DFT results

PET-OMAD-S (machine-learned potential) predicts that Ta3WC4 (tantalum tungsten carbide) (C2/m, No. 12) (under biaxial strain of -1.5% in the (001) plane) has an energy relative to the unstrained cell of 8.989 meV/atom and a mean in-plane stress, positive in tension of -9.049 GPa.
SevenNet-l3i5 (machine-learned potential) gives Pb3ZrTi2O9 (P4mm) (+1% biaxial strain in the (001) plane) (remark: doubtful: it relaxed to a cell whose proportions differ from the given one's by over 8%) an energy relative to the unstrained cell of 0.727 meV/atom and a mean in-plane stress, positive in tension of 0.744 GPa.
r²SCAN predicts that ZrBeSi (zirconium beryllium silicide) (P6_3/mmc, No. 194) (under biaxial strain of +0.75% in the (10-10) plane) has an energy relative to the unstrained cell of 1.517 meV/atom and a mean in-plane stress, positive in tension of 2.303 GPa.
CHGNet 0.3.0 (machine-learned potential) gives Ga2AlP2Sb (Imm2, No. 44) (under biaxial strain of -1.5% in the (001) plane) an energy relative to the unstrained cell of 1.717 meV/atom and a mean in-plane stress, positive in tension of -0.753 GPa.
PET-OMat-S (machine-learned potential) predicts that C40 VSi2 (under biaxial strain of -1.5% in the (10-10) plane) has an energy relative to the unstrained cell of 8.233 meV/atom and a mean in-plane stress, positive in tension of -6.968 GPa.
PBEsol predicts that ordered Ni3Ge0.5Si0.5 (P4/mmm, No. 123) (under biaxial strain of -1% in the (001) plane) has an energy relative to the unstrained cell of 2.179 meV/atom and a mean in-plane stress, positive in tension of -3.402 GPa.
PBE gives HfZrO4 (P-4m2) (+0.5% biaxial strain in the (110) plane) an energy relative to the unstrained cell of 0.574 meV/atom and a mean in-plane stress, positive in tension of 1.844 GPa.
PBE gives MgSiO3 (C2/m) (+2.25% uniaxial strain along [010]) an energy relative to the unstrained cell of 4.836 meV/atom and a uniaxial stress, positive in tension of 6.561 GPa.
CHGNet 0.3.0 (machine-learned potential) predicts that DyTaO4 (P2/c) (-2% uniaxial strain along [010]) (remark: not the ground state) has an energy relative to the unstrained cell of 1.715 meV/atom and a uniaxial stress, positive in tension of -1.975 GPa.
PET-OMat-S (machine-learned potential) gives CuAu-ordered In0.5Ga0.5P (under biaxial strain of -1% in the (001) plane) an energy relative to the unstrained cell of 1.503 meV/atom and a mean in-plane stress, positive in tension of -1.044 GPa.
SevenNet-0 (machine-learned potential) predicts that the Fe-Pt-Ni compound FePt2Ni (P4/mmm, No. 123) (uniaxial strain ∥ [001]: +2%) has an energy relative to the unstrained cell of 1.812 meV/atom and a uniaxial stress, positive in tension of 2.261 GPa.
PBEsol predicts that Rb4TiPtBr12 (rubidium titanium platinum bromide) (P-3m1, No. 164) (under biaxial strain of +0.8% in the (0001) plane) has an energy relative to the unstrained cell of 0.371 meV/atom and a mean in-plane stress, positive in tension of 0.286 GPa.
PBEsol gives ZrMo5N6 (C2/m) (+3% biaxial strain in the (010) plane) (remark: doubtful) an energy relative to the unstrained cell of 39.30 meV/atom.
PET-OMAD-S (machine-learned potential) gives B2 RuAl (Pm-3m, No. 221) (uniaxial strain ∥ [111]: -1%) an energy relative to the unstrained cell of 1.269 meV/atom and a uniaxial stress, positive in tension of -3.181 GPa.
PET-MAD-S 1.6 (machine-learned potential) gives ordered Mg0.25Zn0.75O (P3m1, No. 156) (uniaxial strain ∥ [0001]: -1%) an energy relative to the unstrained cell of 0.454 meV/atom and a uniaxial stress, positive in tension of -1.239 GPa.
PBEsol predicts that BiCoS3 (bismuth cobalt sulfide) (P4mm, No. 99) (uniaxial strain ∥ [001]: -2%) (remark: doubtful) has an energy relative to the unstrained cell of 0.278 meV/atom.